{"compound": "AuIn₂LuO₆", "space_group": "P-1", "method": "SCAN+rVV10", "remark": "doubtful", "directional harmonic mean hole mass ⟨1/mh*⟩⁻¹ [m_e]": 1.249}
{"compound": "SrCd2PbTeSe3", "space_group": "Pm", "method": "vdW-DF3-opt1", "directional harmonic mean hole mass ⟨1/mh*⟩⁻¹ [m_e]": 0.468}
{"compound": "GaSc₂YN₄", "space_group": "Pm", "method": "MVS", "directional harmonic mean hole mass ⟨1/mh*⟩⁻¹ [m_e]": 0.622}
{"compound": "Ag₄NaCl₅", "space_group": "I4/mmm", "method": "LDA", "directional harmonic mean hole mass ⟨1/mh*⟩⁻¹ [m_e]": 0.785}